DFT-r2SCAN gives tetragonal Cu2InAlSe4 in I-4, no. 82 a Cu root mean square displacement (1D RMSD) at 298 K of 0.135 Å, an In root mean square displacement (1D RMSD) at 298 K of 0.108 Å, an Al root mean square displacement (1D RMSD) at 298 K of 0.100 Å and a Se root mean square displacement (1D RMSD) at 298 K of 0.100 Å.
r2SCAN + SOC predicts that orthorhombic Ca2ZnSb2 in Cmc21, no. 36 (remark: The undoped crystal's own electrons and holes change the coefficient by 10 μV/K or more up to 10¹⁸ per cm³ at 600 K and up to 10¹⁹ at 900 K, and the second set's often at heavier doping and lower temperature too. Those values, of which some even have their sign reversed, hang on the gap, and on giving electrons and holes the same relaxation time. r2SCAN usually makes a gap too narrow. HSE06 gives these bands a gap of 0.49 eV) has an intrinsic S_cc(300 K) of 407 uV/K, an intrinsic S_cc(600 K) of 216 uV/K and an intrinsic S_cc(900 K) of 156 uV/K.